Calculated properties

crystal  system  functional  remark  lg of the substrate-to-substrate uptake rate ratio, Mo(110) divided by SiO2, T = 150 °C  lg of the substrate-to-substrate uptake rate ratio, Mo(110) divided by SiO2, T = 250 °C  lg of the substrate-to-substrate uptake rate ratio, Mo(110) divided by SiO2, T = 350 °C
clean Mo(110) compared with amorphous SiO2 with an OH density of 4.1 nm⁻²  initial uptake of (diisopropylamino)silane after the inhibitor aniline (100 Pa; a layer with a one-molecule gap in each cell wherever it stays), partial pressure of the precursor: 10 Pa  transition-state theory on rev-vdW-DF2//r2SCAN+rVV10 (no better than guessing on published processes)  this method missed its lab check on sticking probabilities; first steps on ideal surfaces, not a film's selectivity; one patch of a glass that a learned potential made; the reference surface relaxed to a lower form; the slab has a lower form; this approach missed its lab check on selectivity; uptake on Mo(110) may be too high  0.1  1.0  1.9